DFT results

r²SCAN run on RuRh₃Be₁₆Al₄ [R3m] finished: ρ(300 K) = 20.2 uOhm cm